Calculated properties

formula	space group	case	functional	remark	result
4H-SiC	-	substitutional Ag on the Si site, 4H polytype, neutral defect on the hexagonal Si site with 3 unpaired electrons, orientational average	PBEsol (partly with r2SCAN force constants) + T-matrix and Boltzmann transport	the same calculation in r2SCAN missed its lab check; leaves out scattering by the defect's spin or reorientation; from a small supercell, whose images affect the defect strongly	300 K lattice thermal conductivity at a defect density of 1E17 cm-3 419 W/(m·K); κph (T = 300 K, n_def = 1 × 10¹⁸ cm⁻³) 388 W/(m·K); phonon thermal conductivity at 300 K and a defect density of 1 × 10¹⁹ cm⁻³ 301 W/(m·K); lattice thermal conductivity at 300 K for a defect concentration of 1 × 10²⁰ cm⁻³ 150 W/(m·K)
alpha-Al2O3	R-3c, no. 167	substitutional Co on the Al site, 1 × 10²⁰ neutral defects per cubic centimeter	r2SCAN + T-matrix and Boltzmann transport	this method missed its lab check	κ_lat perpendicular to c at 300 K 36.3 W/(m·K); lattice thermal conductivity along the c axis at 300 K 37.7 W/(m·K)